[r²SCAN+rVV10] OH-terminated wz-CoO(0001), 5.7 bridge-bonded OH per nm², a model for cobalt's native oxide, (cyclopentadienyl)tris(dimethylamido)hafnium adsorbed, simulation cell cross-section 1.40 nm² (remark: includes a rearrangement of the surface): nearest-neighbor distance from the molecule's Hf to surface O = 2.19 angstrom, nearest-neighbor distance from the molecule's N to surface Co = 2.10 angstrom, nearest-neighbor distance from the molecule's N to surface H = 1.66 angstrom, maximum Hf-N bond elongation upon adsorption = 12 %, net molecular charge in the adsorbed state (Bader partitioning) = 0.10 e
[r²SCAN+rVV10] aminated (001) surface of monoclinic HfO2 with bridging NH2 and OH densities of 3.8 and 3.8 nm⁻², respectively, tetrakis(dimethylamido)hafnium adsorbed, simulation cell cross-section 1.06 nm² (remark: crowded by its periodic images; the slab has a lower form): nearest-neighbor distance from the molecule's Hf to surface O = 2.12 angstrom, nearest-neighbor distance from the molecule's N to surface Hf = 2.39 angstrom, nearest-neighbor distance from the molecule's Hf to surface N = 2.75 angstrom, maximum Hf-N bond elongation upon adsorption = 18 %, net molecular charge in the adsorbed state (Bader partitioning) = 0.00 e
[r²SCAN+rVV10] non-crystalline SiO2 with 4.1 surface OH groups per square nanometer, HfCl4 adsorbed on a full inhibitor layer of (dimethylamino)dimethyl(3,3,3-trifluoropropyl)silane (bound by SiMe2(C2H4CF3)(NMe2) + H* → SiC5H10F3* + C2H7N; 2.1 per nm²), simulation cell cross-section 1.45 nm² (remark: one patch of a glass that a learned potential made; the slab has a lower form): nearest-neighbor distance from the molecule's Hf to surface O = 2.38 angstrom, vertical position of the precursor's Hf atom relative to the topmost non-hydrogen atom of the unperturbed layer, positive above = -2.2 angstrom, net molecular charge in the adsorbed state (Bader partitioning) = 0.00 e